Calculated properties

Compound; System; Method; Remark; Total spin magnetic moment of the cell [Bohr magnetons]; Highest spin moment of any atom [Bohr magnetons]
PdSeO3 (palladium selenite); neutral V_Se defect in a sheet, calculated in a cell of 20 atoms; DFT-LDA; doubtful: the moment doesn't fit the electron count, so bands are partly filled on this k-mesh; 0.996; 0.333